Computed values

Calculations on ordered K2S0.5Se0.5 (P4/mmm) with DFT-HSE06 yield a theoretical energy band gap of 3.12 eV.
With DFT-r2SCAN, we obtain for WSe2 (P42/mnm) a theoretical energy band gap of 0.00 eV. As measured, WSe2 (P63/mmc) has a band gap of 1.22 eV (indirect).
Calculations on wurtzite CdS (P63mc) (+3% [0001] uniaxial strain) with DD-r2SCANH yield a theoretical energy band gap of 2.43 eV. Experiment gives unstrained CdS (greenockite, P63mc) a band gap of 2.4 eV.
With evGW@r2SCAN, we obtain for SrHfO3 (Cmcm) a theoretical energy band gap of 5.31 eV. As measured, SrHfO3 (cubic perovskite, Pm-3m) has a band gap of 6.1 eV.